Calculated properties

| formula | symmetry | method | low-frequency dielectric constant |
|---|---|---|---|
| Na2LiRhH6 | Fm-3m, #225 | DFT (PBEsol) | 11 |
| TlCdSbCl6 | P312, #149 | DFT (PBEsol) | 15 |
| K2HfH6 | P-62m, #189 | DFT (PBEsol) | 7 |
| BaS2 | C2/c, #15 | DFT (PBEsol) | 10 |